Simulation summary

reaction of adsorbed MoO2(NH2) to form adsorbed MoO(NH)(OH) at the molybdenum/nitrogen-terminated (001) face of beta-phase Mo2N by rev-vdW-DF2 -> N-H bond length in the transition state (breaking bond) 1.35 angstrom, TS H···O distance (bond formation) 1.21 angstrom, transition-state imaginary-mode wavenumber with immobile slab atoms, sign dropped 1529 cm-1, net charge on the adsorbate at the saddle point (Bader partitioning) -1.20 e, change in forward activation energy on including zero-point energy -0.16 eV